First-principles data

* ordered Cd0.5Zn0.5S (space group Pmm2, no. 25), neutral missing cadmium atom (site 2 of 2), supercell size: 24 atoms: r²SCAN average nearest-neighbor outward relaxation at the defect site -0.087 Å, largest host-atom relaxation distance 0.138 Å
* andalusite (Al2SiO5), nickel atom occupying an aluminum lattice site (6-fold site), 1 in every 8 substituted: TPSS (remark: doubtful: it includes the strain energy of another functional's geometry) substitution energy 6.26 eV
* ZnTiNb2O8 (space group P2, no. 3), neutral missing niobium atom (4-fold site), supercell size: 24 atoms: GGA-PBEsol theoretical width of the largest electronic gap close to EF 1.951 eV, theoretical gap between the highest occupied and lowest unoccupied levels 0.000 eV
* Ru2IrCo2 (space group R3m, no. 160): PET-OMat-S (machine-learned potential) E_form 0.14 eV atom⁻¹
* A15 Ti3Au, manganese atom occupying a titanium lattice site, 1 in every 24 substituted: HSE spin polarization near EF -2.45 %, total magnetization of the cell 3.183 μB, maximum site-projected spin moment 4.015 μB
* PdSeO3 (palladium(II) selenite), phosphorus atom occupying an oxygen lattice site (3-fold site) in a sheet, 1 in every 18 substituted: MS1 (remark: doubtful) VBM depth below vacuum 5.04 eV
* LaRu2GeN (space group Cmcm, no. 63), neutral missing germanium atom, 30 atoms per supercell, pure elements as reference: optB88-vdW (remark: doubtful: it includes the strain energy of another functional's geometry) formation energy E_f 2.80 eV
* Al2S2Se (space group I4_1md, no. 109): r²SCAN E_form -1.18 eV atom⁻¹
* Ta4W3 (space group R-3m, no. 166), scandium atom occupying a tantalum lattice site (next to 5 Ta and 3 W), 1 in every 16 substituted: r²SCAN substitution energy 1.04 eV
* ScSb3Se6 (space group Cm, no. 8), neutral selenium antisite on the antimony site (site 3 of 3), supercell size: 30 atoms: HSE06+D3(BJ) (remark: doubtful: a missing or small moment may come from starting with too little spin, or none) theoretical gap between the highest occupied and lowest unoccupied levels 0.000 eV
* TiBiAl2O6 (space group R3), neutral O vacancy (site 2 of 2), 40-atom cell, from the pure elements: r2SCAN+D3(BJ) (remark: doubtful: it includes the strain energy of another functional's geometry) formation energy E_f 5.08 eV
* Hg2NiTeO6 (space group R-3), neutral O vacancy, 40-atom cell: PBEsol+DMFT (remark: not the ground state) maximum long-time d-shell magnetic moment in the paramagnetic phase 1.884 μB, largest instantaneous d-shell moment m_inst 1.919 μB